Simulation summary

We ran rVV10 on substitutional cadmium on the iron site in B2 FeCo (Pm-3m) (1-in-16 replacement) and found that its near-Fermi-level density of states (DOS, window half-width ≈ 0.4 eV) is 0.809 states/eV per atom, its DOS spin polarization near E_F is -60.59 %, its net spin magnetization integrated over the cell is 68.02 μB and its largest local magnetic moment (spin contribution) is 2.768 μB.
When Ag5Pd (Cmmm) is calculated with HSE06, the near-Fermi-level density of states (DOS, window half-width ≈ 0.4 eV) is 0.227 states/eV per atom.
We ran AM05 on Zn11Ca (I41/amd) and found that its near-Fermi-level density of states (DOS, window half-width ≈ 0.4 eV) is 0.197 states/eV per atom.
We ran r²SCAN on a neutral vacancy on the zinc sublattice in Zn3Mo (Pm-3m) (supercell size: 32 atoms) and found that its near-Fermi-level density of states (DOS, window half-width ≈ 0.4 eV) is 0.245 states/eV per atom.
We ran AM05 on Mn3SnGe2 (P6/mmm) and found that its near-Fermi-level density of states (DOS, window half-width ≈ 0.4 eV) is 0.610 states/eV per atom, its DOS spin polarization near E_F is -13.39 % and its largest local magnetic moment (spin contribution) is 2.099 μB.
When BiSn3Pd4Ba2 (P-4m2) is calculated with rev-vdW-DF2, the near-Fermi-level density of states (DOS, window half-width ≈ 0.4 eV) is 0.523 states/eV per atom.
When a neutral Te vacancy (4-fold site) in Sc4SbTe4 (C2/m) (27-atom cell) is calculated with r2SCAN+rVV10, the near-Fermi-level density of states (DOS, window half-width ≈ 0.4 eV) is 0.503 states/eV per atom.
When a neutral vacancy on the titanium sublattice (site 1 of 3) in AlCu2Ti (P4mm) (supercell size: 48 atoms) is calculated with PBEsol, the near-Fermi-level density of states (DOS, window half-width ≈ 0.4 eV) is 0.423 states/eV per atom.